According to r²SCAN, the (0001) facet of Mg<sub>2</sub>Ti<sub>3</sub>N<sub>2</sub> in P6<sub>3</sub>/mmc has an adsorption energy of the undissociated H<sub>2</sub>O molecule with the r²SCAN meta-GGA of -0.37 eV.
According to r²SCAN, the (010) facet of Fe<sub>5</sub>Co<sub>9</sub>NiSi<sub>5</sub> in Imm2 has an adsorption energy of the undissociated H<sub>2</sub>O molecule with the r²SCAN meta-GGA of -0.54 eV.